intermetallic Ta2RuFe3 (space group P6_3/mmc), neutral vacancy on the iron sublattice, 36 atoms per supercell, pure elements as reference
functional: DFT-r2SCAN
defect formation enthalpy ΔH_f: 1.94 eV

ordered HgSe0.5Te0.5 (space group R3m)
functional: SOGGA
ΔH_f: -0.14 eV/atom

copper molybdenum selenide (Cu2MoSe4) (space group I-42m), sheet, number of layers: 4
functional: DFT (LDA)
CBM effective mass: 0.85 m0

intermetallic BaLa3 (space group P4/mmm)
functional: DFT-r2SCAN
lattice parameter along the a axis: 3.822 Å
lattice parameter c: 11.44 Å
density ρ: 5.507 g/cc
nearest-neighbor distance averaged over all atoms: 3.692 Å
minimum distance between any two atoms: 3.648 Å